compound & symmetry & case & functional & result \\
\hline
BaZnO2 & Cmcm & (010) surface, ending in O over Ba, from the bulk band edges & HSE06 hybrid DFT & ionization potential 5.67 eV \\
C10H20CaN2O8S2 & P-1 & (100) surface, ending in O over H (out of OH), half a plane of H, S, C, H, O (out of OH), 2 H, O, C and H, from the bulk band edges & HSE06 hybrid DFT & electron affinity 2.09 eV \\